Calculated properties

reaction SiI* + H* → HI* + Si* on Mo/Si-terminated tetragonal MoSi2(110) by optB88-vdW//rev-vdW-DF2 (remark: not checked against measurements) => ΔE_r (each adsorbed species calculated separately) 0.84 eV
step CH3CH2I* → CH3CHI* + H* on hfac-precovered Ir(111) (1.9 hfac/nm²), 1.61 nm² cell, hfac: hexafluoroacetylacetonate by optB88-vdW//rev-vdW-DF2 (remark: not checked against measurements) => ΔE_r (each adsorbed species calculated separately) 0.27 eV
the reaction Al(dmap)(CH3)2* → Al(dmap)(CH3)* + CH3* on Al/Cu-terminated η2-CuAl(001) (axes b < c < a), dmap: 1-dimethylamino-2-propoxide by optB88-vdW//rev-vdW-DF2 (remark: this method puts whole depositions too far uphill) => ΔE_r (each adsorbed species calculated separately) -0.32 eV
H-terminated Ge(110) with one H per top-layer Ge atom, etch step (*Ge)(*GeH)GeCl2 + Cl2(g) → (*GeH)GeCl3 + *GeCl (Cl2 breaking the Ge-Ge back bond; once the site has reacted with 1 HCl), 1.36 nm² cell by r²SCAN+rVV10 (remark: not checked against measurements) => ΔE from the separated reactants to the product -3.54 eV
the reaction SiH2Cl2* → SiH2Cl* + Cl* on Si-terminated IrSi(011) (axes b < a < c) precovered with 2.5 CH2CHCH2 per nm², 1.57 nm² cell by optB88-vdW//rev-vdW-DF2 (remark: not checked against measurements) => ΔE_r (each adsorbed species calculated separately) -1.53 eV
hydroxylated hexagonal La2O3(0001), with 10.0 OH per nm², reaction O-H* + O-Zr(C5H5)(NMe2)2* → (O)2Zr(C5H5)(NMe2)* + HNMe2 (later ligand exchange; following O-H* + ZrCp(NMe2)3 → O-Zr(C5H5)(NMe2)2* + HNMe2; the grafted Zr is bonded to one O and one OH of the surface), 1.20 nm² cell by HSE06-D3(BJ)//r²SCAN+rVV10 (remark: not checked against measurements; may be largely strain; other bonds change too) => E_rxn to fully separated products 0.45 eV, surface reaction energy excluding product desorption -0.21 eV, desorption energy E_des (gaseous product) 0.65 eV
COH(ads) → OH(ads) + C(ads) on Rh(100) by rev-vdW-DF2 (remark: not checked against measurements) => ΔE_r (each adsorbed species calculated separately) -0.43 eV
reaction Si2Cl6* → 2 SiCl3* on Si/Ti-terminated C54-TiSi2(131) (axes a < b < c) by optB88-vdW//rev-vdW-DF2 (remark: not checked against measurements) => ΔE_r (each adsorbed species calculated separately) -2.87 eV
reaction Ni(acac)* → Ni(CH3C(O)CHC(CH2)O)* + H* on Al-terminated NiAl(100), acac: acetylacetonate by RPBE//rev-vdW-DF2 (remark: this method puts whole depositions too far uphill) => ΔE_r (each adsorbed species calculated separately) -0.59 eV
isomerization of the cyclic adsorbate cyclo[C(CH3)(NCH3)N(CH3)Si]* to ring-opened SiC(CH3)(NCH3)2* on Ni(111) by rev-vdW-DF2 (remark: not checked against measurements; a bond is so stretched that an adsorbate may be little more than its pieces) => ΔE_r (each adsorbed species calculated separately) 1.17 eV
organosilicate glass (SiCOH) with one methyl group to three Si (modelled as Si30C10O55H30), reaction Si-CH3 + CH3OH → Si-OCH3 + CH4 of one molecule with one Si-CH3 bond, at one 1.83 Å bond picked for a low product, with the attacked Si bonded to 3 O and 1 C, and the leaving C to 3 H and 1 Si at angles of 110°, 111° and 112° to the bond by r²SCAN+rVV10 (remark: this method missed its lab check on reaction energies; the glass is a bond-switching model) => reaction energy ΔE (from the isolated molecule and bare glass, byproduct released as gas, negative if favorable) -1.41 eV
loss of one O atom from adsorbed HCOOH to the Ru(0001) surface, leaving CHOH* and O*, at a fluorine precoverage of 11.8 atoms per nm², 1.02 nm² cell by rev-vdW-DF2 (remark: not checked against measurements) => ΔE_r (each adsorbed species calculated separately) 1.22 eV